First-principles data

HfAsTe (Immm)
functional: r2SCAN meta-GGA
shear modulus: 64 GPa
tensile modulus: 154 GPa